Computed values

## PbSnO<sub>3</sub> (lead metastannate) in Imma
r2SCAN meta-GGA results
mass per unit volume: 9.19 g/cm3
energy relative to the most stable decomposition products: 65 meV/atom
cohesive energy: 4.49 eV atom⁻¹
measured: PbSnO3 (phase not stated): density 8.1 g/cm³

## Nb3V2Si3 in P63/mcm
r2SCAN meta-GGA results
cell volume per atom: 14.7 Å³/atom

## thallium calcium oxide Tl<sub>2</sub>CaO<sub>4</sub> in Fd-3m, ion: Ca, by: vacancy, directions: 3
r2SCAN (on a learned potential's structures, which DFT didn't relax again where its forces were small, with any size correction from that potential's own relaxations) results
3D Ca vacancy migration barrier: 0.46 eV

## cesium platinum arsenide Cs<sub>2</sub>PtAs<sub>2</sub> in Cmcm
HSE06 hybrid DFT results
theoretical direct band gap: 1.60 eV